First-principles data

NbW<sub>3</sub>S<sub>6</sub>Te<sub>2</sub> in P3m1, N incorporated on the S sublattice (site 2 of 6), 1 in 18 by rVV10 → density of states within about 0.4 eV of the Fermi level 0.385 states/eV per atom
LaRu in P63/mmc, neutral Xe interstitial, 32-atom cell by HSE03 (remark: doubtful) → density of states within about 0.4 eV of the Fermi level 0.486 states/eV per atom
TiZr<sub>8</sub> in P6/mmm by DFT-r2SCAN → density of states within about 0.4 eV of the Fermi level 0.990 states/eV per atom
CaPd<sub>2</sub>Sb in Pnma by OFR2 → density of states within about 0.4 eV of the Fermi level 0.326 states/eV per atom
LaYRu<sub>4</sub> in F-43m, neutral Y vacancy, 24-atom cell by DFT-PBEsol → density of states within about 0.4 eV of the Fermi level 1.299 states/eV per atom
IrGe<sub>4</sub> in P3<sub>1</sub>21, Zn incorporated on the Ge sublattice (site 2 of 3), 1 in 24 by DFT-HSE06 → density of states within about 0.4 eV of the Fermi level 0.220 states/eV per atom
Mg<sub>2</sub>AuIn in P4/mmm, Cu incorporated on the Mg sublattice, 1 in 16 by optB88-vdW → density of states within about 0.4 eV of the Fermi level 0.336 states/eV per atom
IrPtCuAl in F-43m, Pd incorporated on the Pt sublattice, 1 in 8 by DFT-PBEsol → density of states within about 0.4 eV of the Fermi level 0.422 states/eV per atom
Pd<sub>8</sub>InSn<sub>2</sub> in Immm by N12 → density of states within about 0.4 eV of the Fermi level 0.339 states/eV per atom
Hf2Ta2C3 in R3m by r²SCAN+SOC (remark: doubtful: the average over energy may be far from the value at the Fermi level itself, and can even change the other way) → density of states within about 0.4 eV of the Fermi level 0.374 states/eV per atom
CrAl3 in I4/mmm, W substituting for Cr, 1 in 8 by vdW-DF → density of states within about 0.4 eV of the Fermi level 0.392 states/eV per atom, spin polarisation near the Fermi level -6.22 %, net spin moment of the cell 0.942 μB, largest spin moment on one atom 2.342 μB
Ti8N3O in C2/m, neutral Ti interstitial, 36-atom cell by DFT-HSE06 → density of states within about 0.4 eV of the Fermi level 0.399 states/eV per atom
TiHf<sub>5</sub>NbC<sub>7</sub> in Cm, neutral Nb on the Hf site (site 5 of 5), 42-atom cell by HSE03 → density of states within about 0.4 eV of the Fermi level 0.165 states/eV per atom
Zr<sub>2</sub>RuGa<sub>8</sub> in P4/mmm, Sn incorporated on the Ga sublattice (site 2 of 3), 1 in 32 by DFT-PBEsol → density of states within about 0.4 eV of the Fermi level 0.379 states/eV per atom
Pd<sub>5</sub>Au<sub>2</sub>Cu in Pbam, Ni incorporated on the Pd sublattice (site 3 of 3), 1 in 20 by DFT-r2SCAN → density of states within about 0.4 eV of the Fermi level 0.891 states/eV per atom, spin polarisation near the Fermi level -6.52 %, largest spin moment on one atom 1.232 μB
CaHf<sub>4</sub>S<sub>8</sub> in R-3m by OFR2 → density of states within about 0.4 eV of the Fermi level 0.328 states/eV per atom